According to r2SCAN+rVV10, the etch step (*Ge)(*Si)(*SiH)SiH + HCl(g) → (*Si)(*SiH)SiHCl + *GeH (HCl breaking the Si-Ge back bond; Ge in place of one of the site's Si neighbours) on dimer-reconstructed Si(100)-(2×1) surface with each dimer atom capped by one H (cell area 1.18 nm²) has a length of the Si–Cl bond formed in the reaction, in the product geometry of 2.08 Å and a length of the Ge–H bond formed in the reaction, in the product geometry of 1.53 Å.
According to r2SCAN+rVV10, the etch step (*O)2SiF2 + HCl(g) → (*O)SiClF2 + *OH (HCl breaking the Si-O back bond; once the site has reacted with 1 HF) on a-SiO2, surface OH number density = 4.1 per nm² (Si site with initial d(Si–F) = 1.57, 1.57 Å and d(Si–O) = 1.61, 1.61 Å, 1.45 nm² supercell) (remark: one patch of a glass that a learned potential made; one site of one small amorphous model; the surface is metastable, as it has a lower form) has a length of the Si–Cl bond formed in the reaction, in the product geometry of 2.04 Å and a length of the O–H bond formed in the reaction, in the product geometry of 0.98 Å.